DFT results

When the Sr-Ca-Pd-In compound SrCaPd4In2 (P-6m2) is calculated with r2SCAN meta-GGA, the shear modulus is 28.4 GPa, the Young's modulus is 72.7 GPa, the Poisson ratio is 0.28, the density is 7.36 g/cm³, the hydrostatic bulk modulus is 49.2 GPa and the universal anisotropy index is 0.60.

We ran r2SCAN meta-GGA on CuTaVS4 (Imma) and found that its shear modulus is 39.3 GPa, its Young's modulus is 104 GPa, its Poisson ratio is 0.32, its density is 5.62 g/cm³, its hydrostatic bulk modulus is 97.9 GPa and its universal anisotropy index is 0.10.